First-principles data

## Rh4Cu (space group R-3m)
GGA-PBEsol results
formation enthalpy: 0.03 eV per atom

## KAgSe (space group P4/nmm)
MACE-MPA-0+D3(BJ) (machine-learned potential) results
formation enthalpy: -0.71 eV per atom

## Nb4NiPdS8 (space group P-1)
GGA-PBEsol results
formation enthalpy: -0.99 eV per atom

## InBi4Te7 (space group P-3m1)
rev-vdW-DF2 results
remark: doubtful: it includes the strain energy of another functional's geometry
formation enthalpy: -0.23 eV per atom

## Mo2VSe6 (space group Cm)
vdW-DF2 results
remark: doubtful: it includes the strain energy of another functional's geometry
formation enthalpy: -0.47 eV per atom

## Mg3PtGa3Ge2 (space group P-62m)
GAM results
remark: doubtful: it includes the strain energy of another functional's geometry
formation enthalpy: -0.10 eV per atom

## In7N2PAs4 (space group Imm2)
r²SCAN+D3(BJ) results
formation enthalpy: -0.16 eV per atom

## Ta2CN (space group Cmc2_1)
PET-OMAD-S (machine-learned potential) results
formation enthalpy: -0.86 eV per atom